{"formula": "Cd5S3Se2", "sg": "R3m", "case": "-1.5% biaxial strain in the (11-20) plane", "xc": "PBEsol", "lattice parameter along the a axis [Å]": 4.160, "length of lattice vector c [Å]": 50.62, "D_calc [g cm⁻³]": 5.276, "mean nearest-neighbour (NN) spacing [Å]": 2.530, "minimum first-shell coordination distance d_min of Se [Å]": 2.594, "first-shell Se bond distance (max.) [Å]": 2.620}
{"formula": "AlB5N6", "sg": "Amm2, #38", "case": "under 4.5 GPa pressure", "xc": "PBE+D3(BJ)", "lattice parameter along the a axis [Å]": 6.060, "length of lattice vector b [Å]": 2.576, "length of lattice vector c [Å]": 13.70, "D_calc [g cm⁻³]": 2.564, "mean nearest-neighbour (NN) spacing [Å]": 1.468, "minimum first-shell coordination distance d_min of N [Å]": 1.371}